First-principles data

According to linear response in PBEsol, In3O (P-3m1) has an electron-phonon mass enhancement parameter λ of 1.15.
At the linear response in r2SCAN level, CaF2-type cobalt disilicide (spin-orbit: if heavy) shows an electron-phonon mass enhancement parameter λ of 0.39.
At the linear response in r2SCAN level, Zr7TaN8 (P63/mmc) shows an electron-phonon mass enhancement parameter λ of 0.57.
According to linear response in r2SCAN, MgAl3 (Pm-3m) (spin-orbit: if heavy) has an electron-phonon mass enhancement parameter λ of 0.39.